DFT results

crystal & space group & system & theory & remark & result \\
\hline
Mo2WN3 & No. 12 & - & MACE-MPA-0 (machine-learned potential) & without LO-TO splitting & highest phonon wavenumber at q = 0 (without LO–TO splitting) 633 cm-1 \\
Ruddlesden-Popper Sr2HfO4 & I4/mmm & +2% uniaxial strain along [100] & PET-OMAD-S (machine-learned potential) & - & ΔE vs. the undeformed cell 4.320 meV atom⁻¹; uniaxial stress σ (positive in tension) 4.510 GPa \\
Mo4S3Te5 & No. 8 & ε = -2.25% along [100], all other strain components zero & r2SCAN+rVV10 & - & average nearest-neighbour interatomic distance 2.588 Å; minimum distance from Mo to its nearest neighbors 2.421 Å; longest Mo bond length in the first coordination shell 2.733 Å \\
TiMo3 & No. 223 & - & EAM (force field) & without LO-TO splitting & highest phonon wavenumber at q = 0 (without LO–TO splitting) 331 cm-1 \\